Calculated properties

We ran DFT (r2SCAN) on In6Ga4As3P5Sb2 (space group Cm) and found that its formation energy is -0.30 eV/atom.

When the neutral point defect Vac_Fe (site 3 of 4) in rhombohedral Fe7Ni (space group R-3m, No. 166) (32-atom cell) is calculated with DFT (r2SCAN), the mean outward shift of the defect site's first shell of neighbours is -0.066 Å and the largest shift of a host atom is 0.129 Å.

We ran HSE12s on the (110) surface plane of tetragonal Rh5AgIn4 (space group P4/mmm, No. 123) (9.0 Å film) (remark: doubtful: it includes the strain energy of another functional's geometry) and found that its surface energy is 1.44 J/m2.

We ran DFT (r2SCAN) on tetragonal Hf4RhIn (space group P4/mmm, No. 123) and found that its formation energy is -0.45 eV/atom.

When Ga5AlP4Sb2 (space group Pmm2) is calculated with hybrid DFT (HSE06), the calculated widest gap near the Fermi level is 1.026 eV and the calculated gap between filled and empty levels is 1.026 eV.

When Pb substituting for Ga (site 2 of 2) in GaAlB2N4 (space group P3m1) (25% Pb) is calculated with DFT (PBEsol) (remark: doubtful), the net spin moment of the cell is 0.248 μB and the largest spin moment on one atom is 0.059 μB.

We ran hybrid DFT (HSE06) on orthorhombic Mg3RuPd2InGe2 (space group Amm2, No. 38) and found that its formation energy is -0.52 eV/atom.

We ran r2SCAN+D3(BJ)+SOC on the (0001) surface of Fr3As (space group P63/mmc) (5.7 Å film) and found that its electron affinity is 1.72 eV.